Computed values

ZrTi₃N₄O₂ (Amm2, No. 38); AM05; calculated band gap: 0.6 eV
InPSSe₃ (P1, No. 1); DD-RSH-CAM; calculated band gap: 3.1 eV
HfWO₄ (I4₁md, No. 109); HSE12s (remark: doubtful); calculated band gap: 1.0 eV
AgP₂ (P2₁/c, No. 14), biaxially strained by +2% in the (100) plane, cell otherwise fixed; evGW0@r2SCAN; calculated band gap: 1.2 eV
ordered AlAs₀.₂Sb₀.₈ (I4̄, No. 82); GW (G₀W₀@HSE06); calculated band gap: 1.9 eV
Sc4Mo2AsTe (Cmmm); PBEsol; calculated band gap: 0.0 eV
NaAgCdSnO₄ (I4̄, No. 82); r2SCAN; calculated band gap: 0.5 eV
MgLaScZrO (Pmmm, No. 47); HSE06; calculated band gap: 0.0 eV